Calculated properties

## alpha-aluminum oxide, oxygen-site carbon paired with aluminum-site lanthanum, charge +1, spin 1/2, about C1 symmetry, nucleus: Al with 5 O at 1.83 to 1.98 Å and 1 C at 2.26 Å, 2.26 Å from the atom with the most spin
DFT-HSE06 results
remark: this charge is never the stable one; the isotropic part lacks core polarization
principal ²⁷Al hyperfine coupling of smallest magnitude: 60.1 MHz
principal ²⁷Al hyperfine coupling of second-largest magnitude: 60.7 MHz
²⁷Al principal hyperfine constant Aii (largest in magnitude): 84.9 MHz

## aluminum nitride (AlN), nitrogen-site sulfur paired with aluminum-site zirconium, charge 0, spin 1, about C3v symmetry, nucleus: Al with 3 N at 1.85 to 1.87 Å and 1 S at 2.19 Å, 3.77 Å from the atom with the most spin, mean of 3 alike
DFT-HSE06 results
remark: the isotropic part lacks core polarization
principal ²⁷Al hyperfine coupling of smallest magnitude: 16.0 MHz
principal ²⁷Al hyperfine coupling of second-largest magnitude: 16.1 MHz
²⁷Al principal hyperfine constant Aii (largest in magnitude): 20.4 MHz